Q: What does BEEF-vdW + harmonic transition-state theory on rescaled rev-vdW-DF2 geometries and vibrations give for outward H diffusion at Mo(110) (re-emergence of the weakest-bound H (10.7 nm⁻², 6/cell) from the most stable site up to 2.15 Å under the surface to the most stable surface site, other adatoms remaining on top, no tunneling) (remark: not checked against measurements; rough, as the saddle is mainly a motion of other atoms; the saddle leads to a state with another adatom moved)?
A: The log₁₀(k/s⁻¹) at 200 °C is 13.0, the log₁₀(k/s⁻¹) at 300 °C is 13.1 and the log₁₀(k/s⁻¹) at 400 °C is 13.1.

Task: estimate the r2SCAN+rVV10 + harmonic transition-state theory on rescaled rev-vdW-DF2 geometries and vibrations result for outward C diffusion at Ru(10-11) (1.5 C nm⁻², initial state: lowest-energy site 2.15–4.3 Å deep, final state: lowest-energy site ≤ 2.15 Å deep) (remark: the same calculation in rev-vdW-DF2 missed its lab check).
Answer: log₁₀(k/s⁻¹) at 200 °C -4.6, log₁₀(k/s⁻¹) at 300 °C -1.5 and log₁₀(k/s⁻¹) at 400 °C 0.7

Task: estimate the rev-vdW-DF2 + harmonic transition-state theory result for B diffusion toward the bulk at the (100) face of Ni in its ferromagnetic state (1.8 B/nm², most stable surface site → most stable subsurface site within the top 2.15 Å) (remark: not checked against measurements).
Answer: log₁₀(k/s⁻¹) at 200 °C 4.0, log₁₀(k/s⁻¹) at 300 °C 5.5 and log₁₀(k/s⁻¹) at 400 °C 6.6

Task: estimate the transition-state theory on r2SCAN+rVV10 result for the reaction Si-H + HCl → Si-Cl + H2 of one molecule with one Si-H bond in hydrogenated amorphous silicon carbonitride (SiCN:H) with 21% H (modelled as Si46N32C26H28) (at one 1.49 Å bond picked for a low transition state, with the attacked Si bonded to 1 H and 3 C, and the leaving H to 1 Si) (remark: not checked against measurements; the glass is a bond-switching model; this glass's gap and easiest reactions may be those of defects; may be several orders of magnitude too high; no tunnelling or back reaction).
Answer: log10 of the rate constant in s⁻¹ from the pre-reaction complex at 25 °C -3.8 and log10 per-bond rate (s⁻¹, equilibrated with 1 bar of gas, 25 °C) -7.1

Task: estimate the RPBE + harmonic transition-state theory on rescaled rev-vdW-DF2 geometries and vibrations result for B diffusion toward the bulk at the Nb(110) surface (B areal density 1.6 nm⁻², from the energetically preferred site in the top 2.15 Å to that 2.15–4.3 Å below the surface) (remark: not checked against measurements).
Answer: log₁₀(k/s⁻¹) at 200 °C -1.2, log₁₀(k/s⁻¹) at 300 °C 1.3 and log₁₀(k/s⁻¹) at 400 °C 3.0

Q: What does BEEF-vdW + harmonic transition-state theory on rescaled rev-vdW-DF2 geometries and vibrations give for inward diffusion of O at the Pd(111) surface (the most weakly bound atom of an adsorbed layer of 5.0 O atoms/nm² (3 per cell), with the others left on the surface, from its most stable site on the surface to that up to 2.15 Å deep) (remark: not checked against measurements)?
A: The log₁₀(k/s⁻¹) at 200 °C is 2.7, the log₁₀(k/s⁻¹) at 300 °C is 4.4 and the log₁₀(k/s⁻¹) at 400 °C is 5.7.

Q: What does r2SCAN+rVV10 + harmonic transition-state theory on rescaled rev-vdW-DF2 geometries and vibrations give for H migration toward the Al-terminated (100) face of NiAl from below (the weakest-bound atom of a 10.6 H atoms/nm² adlayer (7 per cell), others kept on the surface, from its most stable site 2.15–4.3 Å deep to its most stable site within 2.15 Å below the surface, tunnelling neglected) (remark: not checked against measurements)?
A: The log₁₀(k/s⁻¹) at 200 °C is 6.7, the log₁₀(k/s⁻¹) at 300 °C is 7.8 and the log₁₀(k/s⁻¹) at 400 °C is 8.6.

Task: estimate the rev-vdW-DF2 + harmonic transition-state theory result for O migration toward the Si-terminated (011) face of PtSi from below (b < a < c, 1.3 × 10¹⁴ cm⁻² O, initial state the most stable site at 2.37–4.73 Å, final state the most stable site up to 2.37 Å deep) (remark: not checked against measurements).
Answer: log₁₀(k/s⁻¹) at 200 °C 6.0, log₁₀(k/s⁻¹) at 300 °C 7.2 and log₁₀(k/s⁻¹) at 400 °C 8.1

Q: What does transition-state theory on r2SCAN+rVV10 give for the reaction B-O + H2S → B-SH + H-O of one molecule with one B-O bond in borophosphosilicate glass with three B and two P to 14 Si (modelled as Si28B6P4O75) (at one 1.37 Å bond picked for a low transition state, with the attacked B bonded to 3 O, and the leaving O to 1 B and 1 Si at an angle of 127° to the bond) (remark: not checked against measurements; the glass is a bond-switching model; may be several orders of magnitude too high; no tunnelling or back reaction)?
A: The log10 of the rate constant in s⁻¹ from the pre-reaction complex at 25 °C is -6.4 and the log10 per-bond rate (s⁻¹, equilibrated with 1 bar of gas, 25 °C) is -12.7.

Q: What does r2SCAN+rVV10 + harmonic transition-state theory on rescaled rev-vdW-DF2 geometries and vibrations give for O diffusion into the Si-terminated TaSi2(10-12) surface (O overlayer of areal density 9.8 nm⁻² (10 atoms per cell), most weakly held atom penetrating from its optimal site on the surface to its optimal site no more than 2.15 Å beneath it, remainder left adsorbed) (remark: not checked against measurements; metastable, as a structure with one of the layer's atoms under the surface lies lower; a whole plane shifted sideways, so it may depend on the slab's size)?
A: The log₁₀(k/s⁻¹) at 200 °C is -12.0, the log₁₀(k/s⁻¹) at 300 °C is -7.6 and the log₁₀(k/s⁻¹) at 400 °C is -4.5.

Task: estimate the RPBE + harmonic transition-state theory on rescaled rev-vdW-DF2 geometries and vibrations result for inward diffusion of N at the Si-terminated IrSi(011) surface (axes b < a < c, the most weakly bound atom of an adsorbed layer of 5.1 N atoms/nm² (4 per cell), with the others left on the surface, from its most stable site up to 2.15 Å deep to that 2.15 to 4.3 Å deep) (remark: not checked against measurements; the layer reconstructs the surface, and other reconstructions may be lower; a whole plane shifted sideways, so it may depend on the slab's size; metastable, as a structure with another adatom moved lies lower).
Answer: log₁₀(k/s⁻¹) at 200 °C -3.5, log₁₀(k/s⁻¹) at 300 °C -0.6 and log₁₀(k/s⁻¹) at 400 °C 1.5

Task: estimate the RPBE + harmonic transition-state theory on rescaled rev-vdW-DF2 geometries and vibrations result for outward diffusion of N at the stepped Rh(211) surface (the most weakly bound atom of an adsorbed layer of 5.6 N atoms/nm² (4 per cell), with the others left on the surface, from its most stable site up to 2.15 Å deep to that on the surface) (remark: not checked against measurements).
Answer: log₁₀(k/s⁻¹) at 200 °C 11.0, log₁₀(k/s⁻¹) at 300 °C 11.3 and log₁₀(k/s⁻¹) at 400 °C 11.6

Task: estimate the rev-vdW-DF2 + harmonic transition-state theory result for diffusion of N toward the bulk at the Co/Si-terminated CoSi(100) surface (N overlayer of areal density 5.1 nm⁻² (4 atoms per cell), most weakly held atom penetrating from its optimal site on the surface to its optimal site no more than 2.15 Å beneath it, remainder left adsorbed) (remark: not checked against measurements; metastable, as a structure with two adatoms bonded lies lower; the saddle leads to a state with a displaced host atom).
Answer: log₁₀(k/s⁻¹) at 200 °C 6.1, log₁₀(k/s⁻¹) at 300 °C 7.4 and log₁₀(k/s⁻¹) at 400 °C 8.2

Task: estimate the transition-state theory on r2SCAN+rVV10 result for the reaction Si-O + H2 → Si-H + H-O of one molecule with one Si-O bond in ZrSiO4 with an amorphous structure (single site picked for low TS energy, d(Si–O) = 1.61 Å, attacked Si coordination 4 O, leaving O coordination 1 Si + 1 Zr, ∠Si–O–Zr = 126°) (remark: not checked against measurements; a learned potential made the glass; other bonds change too; may be several orders of magnitude too high; the search is unsure in glasses with a metal; rough, as the saddle's unstable mode wasn't resolved; the attacked bond doesn't fully break; no tunnelling or back reaction).
Answer: log10 of the rate constant in s⁻¹ from the pre-reaction complex at 25 °C -13.2 and log10 per-bond rate (s⁻¹, equilibrated with 1 bar of gas, 25 °C) -18.7

Q: What does rev-vdW-DF2 + harmonic transition-state theory give for diffusion of F toward the bulk at the Si/Ti-terminated Ti5Si3(0001) surface (F overlayer of areal density 10.4 nm⁻² (5 atoms per cell), most weakly held atom penetrating from its optimal site on the surface to its optimal site no more than 2.15 Å beneath it, remainder left adsorbed) (remark: not checked against measurements; metastable, as a structure with one of the layer's atoms under the surface lies lower)?
A: The log₁₀(k/s⁻¹) at 200 °C is 1.0, the log₁₀(k/s⁻¹) at 300 °C is 3.1 and the log₁₀(k/s⁻¹) at 400 °C is 4.5.

Q: What does BEEF-vdW + harmonic transition-state theory on rescaled rev-vdW-DF2 geometries and vibrations give for N out-diffusion at the Al-terminated γ-TiAl(110) surface (indices of the four-atom cell, 1.5 N atoms/nm², from its most stable site 2.15 to 5 Å deep to that up to 2.15 Å deep) (remark: not checked against measurements)?
A: The log₁₀(k/s⁻¹) at 200 °C is -9.6, the log₁₀(k/s⁻¹) at 300 °C is -5.6 and the log₁₀(k/s⁻¹) at 400 °C is -2.8.